Computed values

the gas-phase reaction Al(CH3CH(CH3)O)(N(CH3)2)2 → Al(CH3CH(CH2)O)(N(CH3)2) + HN(CH3)2 was studied in optB88-vdW//PBE0-D3(BJ) (remark: not checked against measurements), where its enthalpy change for the reaction at 298 K equals 170.2 kJ mol⁻¹.

CuAl(310) surface (C2/m) (outer planes as cut: Cu/Cu/Al/Al at depths of 0.0/0.3/0.6/0.7 Å, axes: 12.1 × 4.1 × 6.9 Å) was studied in rev-vdW-DF2 (remark: not checked against measurements), where its work function equals 4.59 eV.

aqueous-phase HF attack cleaving the Ge–N linkage of the Ge(OH)3-NH2 cluster representing an oxidized germanium nitride surface (3 further explicit waters, etchant at 1 mol/L, associative path) was studied in PBE0-D3(BJ)/SMD//B3LYP-D4 (remark: this method missed its lab check; the change with temperature is unreliable; a structure keeps a stray imaginary mode), where its decadic logarithm of the Eyring–Polanyi rate per bond in s⁻¹ at 80 °C with etchant at 1 mol dm⁻³ equals 7.7.

(CH3)3CNH2 on N-terminated ε-TaN(10-11) was studied in detailed balance with unit sticking on rev-vdW-DF2 (remark: this method missed its lab check on binding energies), where its log10 of the desorption rate constant in s⁻¹ at 200 °C equals -2.6, its log10 of the desorption rate constant in s⁻¹ at 300 °C equals 0.8 and its log10 of the desorption rate constant in s⁻¹ at 400 °C equals 3.2.